DFT results

With r2SCAN meta-GGA, we obtain for Sc7BaAs4S4 (space group Pmmm, orthorhombic) a density of 4.38 g/cm³, a cohesive energy of 5.19 eV/atom and a states at Fermi level of 0.301 per eV per atom.

With r2SCAN+rVV10, we obtain for InLaSb (space group P4/nmm, tetragonal) a computed band gap of 0.00 eV.

With r2SCAN+rVV10, we obtain for the BiRu4Zr3(1 1 0) surface (space group Im-3m, cubic) a surface energy of 1.75 J/m².

Calculations on La2Li3As3 (space group P6_3/mcm, hexagonal) with HSE06 hybrid DFT yield a computed band gap of 0.86 eV.